DFT (PBEsol) gives a nanosheet of Zr$_{8}$S$_{8}$Te$_{5}$Se$_{3}$ (remark: doubtful) a workfunction of 4.93 eV. PW91 gives the (001) surface plane of Na [Pm$\bar{3}$n, No. 223] (14.1-Å-thick slab) a workfunction of 2.58 eV. Experimentally, Na (bcc, Im-3m) has a work function of 2.75 eV. optB88-vdW gives the (100) surface plane of Ga$_{2}$Ta$_{3}$ [P4/mbm, No. 127] (13.7-Å-thick slab) a workfunction of 4.21 eV. DFT (PBEsol) gives a (100) film of Mn2As (about 7 Å thick, with Cu for the outermost Mn) a workfunction of 4.42 eV.